Calculated properties

Within r2SCAN+rVV10, ordered BaCd0.5Zn0.5Te2 (space group I-42m) is found to have a density of 6.19 g/cm³, an energy above competing phases of 55 meV/atom and a cohesive energy of 3.44 eV/atom.

Within r2SCAN+rVV10, Zn(OH)2 (space group P212121) is found to have a density of 3.21 g/cm³ and a cohesive energy of 3.71 eV/atom. Experimentally, Zn(OH)2 (P212121) has a density of 3.05 g/cm³ (orthorhombic, 298 K).

TiSO7Se (space group P-3) was studied in r2SCAN+rVV10, where its density equals 3.46 g/cm³, its energy above competing phases equals 25 meV/atom and its cohesive energy equals 4.85 eV/atom.

Pr2Sr2O5 (space group R-3m) was studied in r2SCAN, where its density equals 5.93 g/cm³ and its energy above competing phases equals 21 meV/atom.

Within r2SCAN+rVV10, ordered Na0.5Li0.5Cu2Sn (space group P-3m1) is found to have a density of 5.89 g/cm³, an energy above competing phases of 113 meV/atom, a cohesive energy of 3.34 eV/atom and a states at Fermi level of 0.30 per eV per atom.

YBa2LiH4O2 (space group I4/mmm) was studied in r2SCAN, where its density equals 4.54 g/cm³, its energy above competing phases equals 182 meV/atom and its cohesive energy equals 3.96 eV/atom.

Cu6BaSi2 (space group Cmcm) was studied in r2SCAN, where its density equals 6.58 g/cm³, its cohesive energy equals 3.99 eV/atom and its states at Fermi level equals 0.292 per eV per atom.

ScTiW2 (space group Fm-3m) was studied in r2SCAN, where its density equals 11.32 g/cm³, its energy above competing phases equals 499 meV/atom, its cohesive energy equals 5.72 eV/atom and its states at Fermi level equals 1.67 per eV per atom.

Within PBE0, Y7AlSi8O28 (space group C2) is found to have a density of 4.00 g/cm³.

CdSe2 (space group P-42_1m) was studied in r2SCAN+rVV10, where its density equals 5.88 g/cm³, its energy above competing phases equals 83 meV/atom and its cohesive energy equals 2.65 eV/atom.

Within r2SCAN, MgBe2F6 (space group P43212) is found to have a density of 2.11 g/cm³, an energy above competing phases of 74 meV/atom and a cohesive energy of 5.16 eV/atom.

Within r2SCAN, CuTa16Ge4C8Se8 (space group P6_3/mmc) is found to have a density of 11.33 g/cm³, an energy above competing phases of 25 meV/atom, a cohesive energy of 6.85 eV/atom and a states at Fermi level of 0.26 per eV per atom.